{"formula": "short-circuited Ru(0001)/HfO2(111)/Ru(0001) capacitor with a polar Pca2_1 film", "case": "6 cation planes thick, hcp Ru strained to fit the film, abrupt single-domain model, polarization counted from cubic fluorite, with 1/2 O added for each outermost cation at its top interface, polarized away from the top interface, planes counted from the interface that the polarization points away from", "xc": "r2SCAN+rVV10", "remark": "not checked against measurements", "mean cation Bader charge in cation plane 1 [e]": 2.63, "mean cation Bader charge in cation plane 2 [e]": 2.66, "mean cation Bader charge in cation plane 3 [e]": 2.66, "mean cation Bader charge in cation plane 4 [e]": 2.66, "mean cation Bader charge in cation plane 5 [e]": 2.66, "mean cation Bader charge in cation plane 6 [e]": 2.52}
{"formula": "short-circuited capacitor of wurtzite Al0.67Sc0.33N (0001) between a Mo(110) bottom electrode and a W(110) top electrode", "case": "8 cation planes thick, ordered alloy with zigzag chains of the rarer cation, bcc Mo and bcc W strained to fit the film, abrupt single-domain model, polarized away from the top interface, planes counted from the interface that the polarization points away from", "xc": "r2SCAN+rVV10", "remark": "not checked against measurements", "mean cation Bader charge in cation plane 1 [e]": 2.18, "mean cation Bader charge in cation plane 2 [e]": 2.22, "mean cation Bader charge in cation plane 3 [e]": 2.23, "mean cation Bader charge in cation plane 4 [e]": 2.23, "mean cation Bader charge in cation plane 5 [e]": 2.23, "mean cation Bader charge in cation plane 6 [e]": 2.22}